First-principles data

V4MoSi3 (#140)
functional: DFT-LDA
volume: 13 Å3/atom

D03 NiFe3
functional: PET-OMat-S (machine-learned potential)
volume: 11 Å3/atom